First-principles data

With HISS, we obtain for a Si dangling bond with three O neighbors and an added Cl atom near the polar 4H-SiC/SiO2 interface (in a-SiO2 4.6 Å from interface 1, the Si-face 4H-SiC(0001)/a-SiO2 interface) (remark: one site in one model; shallow levels aren't counted; a lower structure may be missing) an equilibrium defect charge for any Fermi-level position in the band gap of 4H-SiC of 0.00 e.